With MACE-MPA-0 (machine-learned potential), we obtain for hexagonal N₃NbTiW [P-6] a lowest optical phonon at the zone centre (negative if imaginary) of 137.0 cm⁻¹.

With r²SCAN, we obtain for orthorhombic GeO₄Ti [Cmmm] (uniaxially strained by +1.5% along [001]) a lowest optical phonon at the zone centre (negative if imaginary) of 131.7 cm⁻¹, a mean lattice thermal conductivity at 300 K of 20.62 W/(m K) and a mean lattice thermal conductivity at 300 K with a single isotope of each element of 20.96 W/(m K).

With r²SCAN, we obtain for Li3Lu2ScPt3Si3 [Imm2] a lowest optical phonon at the zone centre (negative if imaginary) of 62.79 cm⁻¹.

With GGA-PBEsol, we obtain for monoclinic BiNbO₄ [C2/c] (+2% biaxial strain parallel to (001), zero out-of-plane strain) a lowest optical phonon at the zone centre (negative if imaginary) of 55.71 cm⁻¹.

Calculations on orthorhombic ordered Mg₀.₆Zn₀.₂Cd₀.₂ [Imm2] with PET-OMat-S (machine-learned potential) yield a lowest optical phonon at the zone centre (negative if imaginary) of 36.31 cm⁻¹.

Calculations on cubic V₃W₅ [Im-3m] with GGA-PBEsol yield a lowest optical phonon at the zone centre (negative if imaginary) of 148.1 cm⁻¹, an electron-phonon coupling constant λ of 0.206 and an electrons' mean free path at 300 K of 19.21 nm.

With GGA-PBEsol, we obtain for rhombohedral CdPb₄STe₄ [R3m] (shear strain of +3.6% between the [11-20] and [1-100] directions) a lowest optical phonon at the zone centre (negative if imaginary) of 31.71 cm⁻¹.

Calculations on orthorhombic NbSi₂ [Cmcm] with HSEsol yield a lowest optical phonon at the zone centre (negative if imaginary) of 111.7 cm⁻¹.

Calculations on monoclinic As₂BIn₄PSb₂ [Cm] (-0.8% (001) biaxial strain) with GGA-PBEsol yield a lowest optical phonon at the zone centre (negative if imaginary) of 27.88 cm⁻¹.

With GGA-PBEsol, we obtain for tetragonal AgBMgRh₂ [P4/mmm] a lowest optical phonon at the zone centre (negative if imaginary) of 78.15 cm⁻¹.

With HSE, we obtain for hexagonal AsNiTi [P6₃/mmc] a lowest optical phonon at the zone centre (negative if imaginary) of -156.4 cm⁻¹.

With WC, we obtain for MgZr3As [Pm-3m] a lowest optical phonon at the zone centre (negative if imaginary) of -74.72 cm⁻¹.

Calculations on orthorhombic ordered Sn₀.₄Si₀.₆ [Imm2] with GGA-PBEsol yield a lowest optical phonon at the zone centre (negative if imaginary) of 37.00 cm⁻¹.

With GGA-PBEsol, we obtain for HfNb2TaC4 [Pmm2] a lowest optical phonon at the zone centre (negative if imaginary) of 107.9 cm⁻¹, an electron-phonon coupling constant λ of 0.741 and an electrons' mean free path at 300 K of 4.282 nm.

Calculations on monoclinic Bi₂CaMn₂ [P2₁/m] with PET-OMat-S (machine-learned potential) (remark: not the ground state) yield a lowest optical phonon at the zone centre (negative if imaginary) of 39.89 cm⁻¹.

With GGA-PBEsol, we obtain for hexagonal CoNi₅ [P-6m2] a lowest optical phonon at the zone centre (negative if imaginary) of 72.61 cm⁻¹.

Calculations on monoclinic Br₂CaCdO₂Pb [Cm] with SevenNet-l3i5 (machine-learned potential) yield a lowest optical phonon at the zone centre (negative if imaginary) of 35.26 cm⁻¹.

Calculations on Ta4NiCo [I422] (+1% uniaxial strain along [001]) with GGA-PBEsol yield a lowest optical phonon at the zone centre (negative if imaginary) of 70.23 cm⁻¹.

With HSE, we obtain for cubic Ir₇Rh [Fm-3m] a lowest optical phonon at the zone centre (negative if imaginary) of 114.1 cm⁻¹.

Calculations on rhombohedral CsLaS₂ [R-3m] with GGA-PBEsol yield a lowest optical phonon at the zone centre (negative if imaginary) of 55.27 cm⁻¹.

With GGA-PBEsol, we obtain for tetragonal AgC₂K [P4/mmm] a lowest optical phonon at the zone centre (negative if imaginary) of 63.47 cm⁻¹.

Calculations on cubic Pd₃Zn [Pm-3m] with HISS yield a lowest optical phonon at the zone centre (negative if imaginary) of 133.7 cm⁻¹.

With GGA-PBEsol, we obtain for orthorhombic Mn₆NbTa₂V₃ [Cmmm] (+3% (010) biaxial strain) a lowest optical phonon at the zone centre (negative if imaginary) of 108.5 cm⁻¹.

Calculations on β-InSe with r²SCAN+D3(BJ) yield a lowest optical phonon at the zone centre (negative if imaginary) of 16.84 cm⁻¹.

With GGA-PBEsol, we obtain for orthorhombic As₃Sc₄Se [Cmmm] a lowest optical phonon at the zone centre (negative if imaginary) of 104.3 cm⁻¹.

Calculations on SrSbNO2 [Ima2] with HSE yield a lowest optical phonon at the zone centre (negative if imaginary) of -44.03 cm⁻¹.

With PET-OMAD-S (machine-learned potential), we obtain for Mg2PdSi2 [P4/mbm] a lowest optical phonon at the zone centre (negative if imaginary) of 62.76 cm⁻¹.

With HSE, we obtain for tetragonal NiRhTi₂ [P4/mmm] a lowest optical phonon at the zone centre (negative if imaginary) of -66.38 cm⁻¹.

Calculations on tetragonal In₂ZnZr [P4/mmm] (at p = 1.5 GPa) with r²SCAN yield a lowest optical phonon at the zone centre (negative if imaginary) of 110.7 cm⁻¹.

Calculations on trigonal ordered Cd₃BeSe₂.₅Te₁.₅ [P3m1] with r²SCAN yield a lowest optical phonon at the zone centre (negative if imaginary) of 16.10 cm⁻¹.

Experimentally, AsCu3S4 (phase not stated) has a thermal conductivity of 3.02 W/(m K) (300 K). With r²SCAN, we obtain for tetragonal AsCu₃S₄ a lowest optical phonon at the zone centre (negative if imaginary) of 75.05 cm⁻¹, a mean lattice thermal conductivity at 300 K of 5.038 W/(m K), a lattice thermal conductivity across the c axis at 300 K of 5.173 W/(m K), a lattice thermal conductivity along the c axis at 300 K of 4.767 W/(m K) and a mean lattice thermal conductivity at 300 K with a single isotope of each element of 5.067 W/(m K).

Calculations on InBAl3Sb5 [Imm2] with r²SCAN yield a lowest optical phonon at the zone centre (negative if imaginary) of 38.68 cm⁻¹.